Computed values

At the DD-PBE0 on HSE06 geometries level, a substitutional Cr impurity in diamond cubic elemental silicon (charge -1, spin 3/2, about C3v symmetry, nucleus: Si with 4 Si at 2.34 to 2.36 Å, 5.86 Å from the atom with the most spin, mean of 3 alike) (remark: the isotropic part lacks core polarization) shows an isotropic part of the ²⁹Si hyperfine tensor of -4.37 MHz and an A<sub>dip</sub>(²⁹Si) (A∥ = A<sub>iso</sub> + 2A_dip) of -0.34 MHz.